Computed values

compound  space group  system  functional  remark  log₁₀ c_eq (dissolved F atoms per host atom, T = 100 °C)  log₁₀ c_eq (dissolved F atoms per host atom, T = 400 °C)  log₁₀ c_eq (dissolved F atoms per host atom, T = 800 °C)
niobium diboride  P6/mmm, no. 191  Fᵢ, at 1 bar F₂, assuming no compound formation  PBEsol on rescaled r2SCAN geometries  not checked against measurements; the real crystal is probably full of vacancies, unlike this ideal one  -53.0  -31.4  -21.3